Simulation summary

O-precovered Ru(0001) (0.25 ML, hcp sites, 2×2), surface Ru atom (bonded to O and 9 Ru, and to S of the adsorbate; 1.1 Å below the adsorbate-free surface's top heavy atom; one of 2 alike) beside reacted SOCl2 (split into OS (on Ru) and 2 × Cl (on Ru)), adsorbed at a surface density of 0.99 × 10¹⁴ per cm² | r²SCAN on r²SCAN+rVV10 geometries (remark: other products may be lower) | Bader charge on Ru in the ground state 0.30 e | net Bader charge of the core-ionized ruthenium atom, core-hole charge included -0.03 e